crystal  symmetry  theory  remark  elastic modulus C11 [GPa]  elastic modulus C12 [GPa]  elastic modulus C44 [GPa]
Li2O  Pn-3m, #224  PBE+D3(BJ)  doubtful: the cell is unstable against strain in DFT  45.63  58.71  32.79